First-principles data

monoclinic Ca-Au-Sn compound Ca$_2$Au$_3$Sn$_2$ (space group C2/m, monoclinic), Sn$_{\mathrm{Au}}^{0}$ (11-fold site), 42-atom cell, from the pure elements | GAM (remark: doubtful: it includes the strain energy of another functional's geometry) | defect formation enthalpy ΔH$_f$ 1.31 eV